GaSn7Ge8 (space group P-4m2, tetragonal), well-separated dopants; GFN1-xTB (tight binding); defect–defect interaction energy (negative if attractive): 0.276 eV
MgAl7P8 (space group Fmm2, orthorhombic), closely spaced impurity pair; DFT-PBEsol (remark: doubtful); defect–defect interaction energy (negative if attractive): 0.050 eV
Ga2Al6SiN7 (space group Fmm2), close pair; DFT-PBE (remark: doubtful: it includes the strain energy of another functional's geometry); defect–defect interaction energy (negative if attractive): -3.921 eV
Ca6Cu3Al19Sn2 (space group Cmm2), middle pair; DFT-r2SCAN (remark: doubtful: it includes the strain energy of another functional's geometry); defect–defect interaction energy (negative if attractive): 0.025 eV